Computed values

DFT-r2SCAN run on Al5PAs2Sb2 [I-4m2], on the lattice of Ga5PAs2Sb2 finished: m_h* (harmonic average over directions) = 0.254 mₑ, G_H = 40.43 GPa, Young's modulus (Voigt–Reuss–Hill average) = 102.2 GPa, stiffness matrix element C11 = 134.9 GPa, stiffness matrix element C12 = 28.99 GPa
RPA@r2SCAN run on PtHfO4 [I4_1md, tetragonal] finished: formation energy from the elements = -2.08 eV atom⁻¹
r2SCAN+D3(BJ) run on MgSe2 [P-3m1, trigonal] finished: Fermi velocity averaged over the Fermi surface = 4.289 10⁵ m/s, total energy with respect to the Pa-3 structure = 500.0 meV per atom
DFT-HSE06 run on MgSn2HgSe4 [Imma], Imma order with 62% unlike pairs finished: DOS within ~0.4 eV of E_F = 0.173 states/eV per atom
DFT-r2SCAN run on antiperovskite SnSr3O [Pm-3m, cubic] finished: strong optical absorption onset E_onset at 10 μm⁻¹ = 1.035 eV, spectral reflectance at 589 nm = 33.87 %, real part of the complex refractive index at 589 nm = 3.240, imaginary part of the refractive index at 589 nm = 1.273, real part of the complex refractive index at 193 nm = 1.016, imaginary part of the refractive index at 193 nm = 1.408
DFT-PBEsol run on ordered Ta0.5Nb0.5N [Cm, monoclinic] finished: atomic volume = 12.8 Å³ per atom
PET-MAD-S 1.6 (machine-learned potential) run on CaCu4As2 [P42/mnm] finished: formation energy from the elements = -0.43 eV atom⁻¹
DFT-PBEsol run on Ag2V3 [I4/mmm, tetragonal] finished: bulk elastic modulus = 155 GPa
DD-RSH-CAM run on ScBr2I [C2/m, monoclinic] finished: calculated direct band gap = 5.039 eV
DFT (LDA) run on ordered Zr0.5Ti1.5CoPb [Pm, monoclinic] finished: DOS within ~0.2 eV of E_F = 0.879 states/eV per atom
DFT-r2SCAN run on Ga2Te5 [I4/m, tetragonal] finished: conduction-band effective mass = 0.21 mₑ
DD-r2SCANH run on reidite (ZrSiO4) finished: strong optical absorption onset E_onset at 10 μm⁻¹ = 7.043 eV, spectral reflectance at 589 nm = 9.859 %, real part of the complex refractive index at 589 nm = 1.915, imaginary part of the refractive index at 589 nm = 0.000, real part of the complex refractive index at 193 nm = 2.231, imaginary part of the refractive index at 193 nm = 0.000 [experiment: ZrSiO4 (zircon): refractive index 1.923 (at 589 nm, 293 K, birefringent crystal)]